HfNb₂C₂ (Immm, No. 71)
functional: r2SCAN
magnetization M: 0.0 Bohr magnetons per atom

W₅NiIr₄ (P2₁/m, No. 11)
functional: r2SCAN, with independent particles
k (film, λ = 365 nm): 3.43
365 nm refractive index (RI) of the film: 3.87

ZnBe₃Te₄ (I4̄2m, No. 121)
functional: r2SCAN+rVV10
mean atomic volume: 24 Å³/atom

B₆O₇N₅H₁₁ (P1̄, No. 2), (0 1 0) slab
functional: r2SCAN+rVV10
specific surface energy: 0.1 J/m2

LiCoB₄ (Cmmm, No. 65), spin-orbit: if heavy
functional: linear response in r2SCAN
EPC constant λ: 0.43

ZnSi₃ON₄ (C2/m, No. 12)
functional: r2SCAN
shear modulus G: 91 GPa
tensile modulus: 229 GPa

CdZnS2 (R3m)
functional: HSE06+D3
calculated Eg (direct): 2.52 eV
crystal density: 4.61 g/cm3
decomposition energy (negative if stable): 31 meV/atom

Na₄CdP₂ (Cc, No. 9)
functional: r2SCAN
bulk modulus B: 36 GPa

Zr₄TeS₁₁ (Pm, No. 6)
functional: r2SCAN+rVV10
formation energy from the elements: -1.4 eV/atom

Ca₅Sm₂Rh (P2₁/m, No. 11), (1 0 1) slab
functional: PBEsol
electron work function: 2.9 eV

DyRhZn₂ (Fm3̄m, No. 225), (3 3 1) slab
functional: PBEsol
remark: perhaps lowered by a distortion
specific surface energy: 1.0 J/m2

LiNiO₂ (C2/m, No. 12)
functional: r2SCAN+U
bulk modulus B: 136 GPa

CuAuBe2 (Fm-3m)
functional: r2SCAN, from the Fermi surface
mean intraband plasma frequency: 9.38 eV

Y₄N₃ (R3̄m, No. 166)
functional: r2SCAN
formation energy from the elements: -1.7 eV/atom

CaBi2O4 (C2/m)
functional: HSE06
calculated Eg (direct): 4.00 eV

bixbyite Sc₂O₃
functional: r2SCAN0
calculated band gap: 6.9 eV
experiment: band gap = 6.3 eV (bixbyite)